First-principles data

Compound	Space group	Case	Theory	Remark	Result
CsFeTi2O6	Immm	-	r²SCAN+U	-	shear modulus 28 GPa; Young's modulus 75 GPa
cubic double perovskite Ba2ScTaO6	-	-	r2SCAN meta-GGA	-	net magnetic moment 0.00 μB per atom
lime (CaO)	-	-	r2SCAN meta-GGA	-	net magnetic moment 0.00 μB per atom
Y3RhC4	C2/m	(40-1)-oriented surface	r²SCAN+rVV10	perhaps lowered by a distortion	surface energy 1.30 J/m²
Cu6Ge5O14(BO3)F	P1	-	r²SCAN+U	-	largest atomic moment 0.71 μB; magnetisation 0.00 T; lead of parallel spins over the best other order -29 meV per magnetic atom
Sc18Sn4N17	P4/mmm	-	r²SCAN+rVV10	-	volume 13.1 Å³ per atom
KHC2O	P1	-	HSE06 hybrid DFT	-	theoretical least direct gap 0.64 eV
TiW2N4	Pmma	-	r2SCAN meta-GGA	-	theoretical band gap 0.00 eV
Sc2AlSi2	P4/mbm	-	DFT (PBEsol)	-	volume 17.0 Å³ per atom
YInS2	R-3m	-	r2SCAN meta-GGA	-	net magnetic moment 0.00 μB per atom
Sr3AlO4F	I4/mcm	face: (0 0 1)	a learned potential, on slabs that it relaxed and DFT didn't	-	mean surface energy of the equilibrium shape, from slabs that a learned potential relaxed and DFT didn't 1.03 J/m²; share of the equilibrium shape on its main form of face, from slabs that a learned potential relaxed and DFT didn't 66 %; flatness of the equilibrium shape, from slabs that a learned potential relaxed and DFT didn't 1; elongation of the equilibrium shape, from slabs that a learned potential relaxed and DFT didn't 1.19; sphericity of the equilibrium shape, from slabs that a learned potential relaxed and DFT didn't 0.91; share of the equilibrium shape on {001}, from slabs that a learned potential relaxed and DFT didn't 0.00 %
Cs2ZrSnTe4	Pbcm	-	r2SCAN meta-GGA	-	electronic permittivity by r2SCAN 9.83